Simulation summary

crystal; space group; functional; electronic permittivity; lowest optical vibration at Γ [cm⁻¹]; highest vibration at Γ, with the longitudinal shift [cm⁻¹]
M-GdNbO4; -; PBEsol; 5.15; 113; 818
GdLuO3; R3c; PBEsol; 4.58; 112; 599